Within ωB97M-V/SMD//B3LYP-D4, Si–O bond scission in Si(CH$_{3}$)F$_{2}$–OSiH$_{3}$ (low-k SiCOH cluster model) by HF together with H$_{3}$O⁺ in water (associative alternative to the most favorable pathway found, 1 M etchant as a preformed complex, 3 added explicit waters) (remark: this method missed its lab check) is found to have a Gibbs energy of activation at 25 °C taken as the largest increase from the reactants or any preceding minimum of 66.8 kJ/mol.
Within rev-vdW-DF2//r2SCAN+rVV10, the etch step Cl(g) → Cl (on its neighbour Si), with none of the surface's bonds parted (the first reaction of Cl• near the C-Si back bond of (*Si)2(*SiCl)CCl; C in place of the reacting Si atom) on Si(100)-(2×1):Cl with one Cl on each dimer atom (1.18 nm² supercell) (remark: r2SCAN+rVV10 missed its lab check on barriers; another bond may react more easily; its electronic state is in doubt; semilocal DFT tends to lower or remove radicals' barriers; the etchant has already bound at the start; the saddle may be that of another motion; without the halogen atom's spin-orbit coupling) is found to have an E$_{TS}$ − E$_{separated}$ reactants of -1.48 eV.
Within PBEsol on HSE06 geometries, Cl on C's site next to vanadium (V, which isn't a vacancy) on Si's site in 4H-SiC (P63mc) (4H polytype, charge 0, spin 1, on the quasi-cubic site of C and the quasi-cubic site of Si, about Cs symmetry, nucleus: Cl with 2 Si at 2.23 to 2.24 Å and 1 V at 2.35 Å, part of the defect, 2.35 Å from the atom with the most spin) is found to have a quadrupolar coupling constant C$_{Q}$ of chlorine-35 of 19.2 MHz and a spin density integrated over the atom's Voronoi cell of 0.050 electrons.
Within r2SCAN+rVV10//rev-vdW-DF2, the elementary step MoCl$_{4}$* → MoCl$_{3}$* + Cl* on NH-covered Mo(110) with 7.1 preadsorbed NH per nm² (supercell area of 1.12 nm²) (remark: the same calculation in rev-vdW-DF2 missed its lab check on clean surfaces' barriers; the layer rearranges into a higher form than its reference, and a lower one may exist; it may split as it lands; the layer has a lower arrangement that the search missed; the search may have missed a lower arrangement of the layer) is found to have a barrier height from the adsorbed reactant to the transition state of 0.36 eV.